DFT results

crystal, space group, theory, interband onset [eV], sunlight absorbed by an opaque piece [%], daylight through a 10 nm film [%], width of hyperbolic range [eV], mean interband ε2 from 800 to 2500 nm
Ag2GeP2, I-42d, r²SCAN, 1.53, 59, 26, 0.00, 0.58
AuHfN, R-3m, r²SCAN, 0.65, 52, 17, 0.00, 10
CuPtAsS₂, "Cmc2₁, no. 36", r²SCAN, 0.57, 56, 31, 0.00, 12
Rh₂WO₆, "P4₂/mnm, no. 136", r²SCAN, 1.22, 64, 33, 0.00, 1.0
BaPt₂As₂, "C2/m, no. 12", r²SCAN, 0.35, 56, 29, 0.00, 13
AgIn3Sn2S8, R3m, r²SCAN, 0.85, 73, 67, 0.00, 3.1
Tl₂Ra₃O₆, "I4/mmm, no. 139", r²SCAN, 0.91, 83, 76, 0.05, 1.4
CaZnBi, "C2/m, no. 12", r²SCAN+rVV10, 0.43, 53, 20, 0.00, 6.0
ScTaN₂, "R3m, no. 160", r²SCAN, 0.37, 54, 14, 0.00, 2.6
trigonal TbH₃, -, r²SCAN, 2.07, 76, 74, 0.00, 0.00
Sr₄YbF₁₀, "I4/mmm, no. 139", r²SCAN, 9.82, 96, 97, 0.00, 0.15
TlAgCd2F8, Pmmm, r²SCAN, 4.09, 93, 97, 0.02, 0.30